DFT results

Crystal & Symmetry & Functional & Result \\
\hline
PbFe$_{7}$ & I4/mmm, tetragonal & PET-OMat-S (machine-learned potential) & incompressibility 120 GPa \\
K₂BaSnI₆ & R3 & SCAN0 & computed energy band gap 4.46 eV \\